| crystal | case | method | remark | result |
|---|---|---|---|---|
| the gas-phase dissociative ionization e⁻ + ReO2Cl2 → ReO2Cl⁺ + Cl + 2 e⁻ | - | PBE0-D3(BJ)//ωB97X-D3(BJ) | not checked against measurements | thermodynamic energy threshold E_thr at 0 K 13.05 eV |
| clean AlN(0001)-2×2 with Al adatoms | reaction H2O(g) → OH* + H* (dissociative adsorption; OH goes to the Al rest atom and H to the Al adatom) at an adatom and the nearest rest atom (bare Al and bare Al), 1.00 nm² cell | r2SCAN+rVV10 | this method missed its lab check on barriers | E_a (from the adsorbed state) 0.32 eV; energy of the activated complex with the isolated reactants taken as zero -1.55 eV; barrier ΔE‡ to the back reaction 1.22 eV |
| reaction Ru(hfac)2(CO)* → Ru(hfac)2* + CO* on Ru(0001) | hfac: hexafluoroacetylacetonate | rev-vdW-DF2 | this method puts whole depositions too far uphill | reaction energy E_rxn, non-interacting separate adsorbates -0.32 eV |
| single Cu adatom on graphene under 3% of biaxial tension | - | DFT-PBEsol | the same calculation in r2SCAN+rVV10 missed its lab check on barriers | ΔE_hop, easy direction 0.029 eV |
| amorphous SiO2 on amorphous InGaZnO4 (model 2) | O atom (bonded to 3 Si at 1.75 to 1.88 Å; 4.6 Å from the defect's centre; 4.8 Å into the amorphous SiO2 from the interface) at an O vacancy (charge +2; 4.4 Å into the amorphous SiO2 from the interface) in a stack | PBEsol ΔSCF on HSE06 geometries | atoms' shifts narrowly missed their lab check; one small model of the interface; not converged with the cell's size; includes this model's interface dipole | O 1s XPS peak shift toward higher binding energy from the average position inside the amorphous InGaZnO4 before the defect is introduced 4.64 eV; initial-state O 1s CLS vs. the mean line of the defect-free a-InGaZnO4 interior 3.36 eV; O 1s final-state shift, referenced to the mean peak position in the interior of the pristine amorphous InGaZnO4 1.28 eV |
| lone silver (Ag) atom on free-standing monolayer h-BN with an isolated B vacancy, lattice stretched 6% in both in-plane directions | - | rev-vdW-DF2 on r2SCAN+rVV10 geometries | the same calculation in r2SCAN+rVV10 missed its lab check | E_sheet + E_free atom − E_sheet+atom at the most stable site 4.18 eV; E_TS (through-sheet penetration, free atom = 0) -3.50 eV; ΔE_min (ref. adatom on pristine sheet) -3.96 eV; E_TS for penetration vs. adatom on the pristine sheet -3.28 eV |
| non-crystalline HfO2 with 6.7 surface OH groups per square nanometer | reaction Mo(CO)6 → Mo(CO)5* + CO, 1.19 nm² supercell, gas pressure 10 Pa | transition-state theory on r2SCAN+rVV10 | this method missed its lab check on sticking probabilities; one patch of a glass that a learned potential made | Arrhenius activation energy of the reaction from the adsorbed state at 250 °C 1.05 eV; log₁₀ of the Arrhenius prefactor for the surface reaction starting from the adsorbed state, in s⁻¹, at 250 °C 12.8; log10 of the first-order rate constant for reaction of the adsorbed species, in s⁻¹, at 250 °C 2.7; log10(k_−1/s⁻¹) for the reverse step at 250 °C 7.0; log10 of the reaction probability per impingement at T = 250 °C -8.1 |
| low quartz (silicon(IV) oxide) | silver at an interstitial site (Ag_i), most stable geometry for each charge state | DFT-HSE06 | not checked against measurements | charge-state transition level (+2/+1) referenced to the VBM 0.11 eV |